compound	space group	case	method	remark	result
ordered Ba0.5Sr0.5TiO3	P4/mmm	-2.4% [100] uniaxial strain	DFT (r2SCAN)	-	unit cell dimension c 3.974 Å; crystallographic density Dx 5.681 g/cm3; mean NN distance 2.117 Å; distance from barium to the closest atom in its first coordination shell 2.728 Å; longest center-to-vertex distance in the Ba coordination polyhedron 2.810 Å; average lateral strain 0.576 %
PbSrZr2O6	P4mm	-	DFT-PBE	doubtful	unit cell dimension c 8.549 Å
Mn3Cu3ZnAl5	P4mm	-1.6% uniaxial strain along [100]	DFT-PBEsol	-	unit cell dimension c 20.11 Å; crystallographic density Dx 6.072 g/cm3; mean NN distance 2.557 Å; distance from manganese to the closest atom in its first coordination shell 2.544 Å; longest center-to-vertex distance in the Mn coordination polyhedron 2.767 Å; average lateral strain 0.655 %
AuBiAsBr	R3m	+1.6% uniaxial strain along [1-100]	PBE+D3(BJ)	-	unit cell dimension c 19.87 Å; crystallographic density Dx 8.599 g/cm3; mean NN distance 2.815 Å; distance from bismuth to the closest atom in its first coordination shell 2.937 Å; longest center-to-vertex distance in the Bi coordination polyhedron 3.340 Å; average lateral strain -0.682 %